Calculated properties

O at the Σ7 (321)[-111] symmetric tilt grain boundary in fcc Rh, 1.23 solute atoms per nm² | r2SCAN (remark: this method missed its lab check) | segregation energy at the most stable site, relative to the most stable site in bulk Rh (negative = bound) -1.00 eV